The Bi_Si defect in willemite-II silicon nitride (substitution level 1/12) was studied in PBE+D3(BJ) (remark: doubtful: it includes the strain energy of another functional's geometry), where its substitution energy equals 6.84 eV.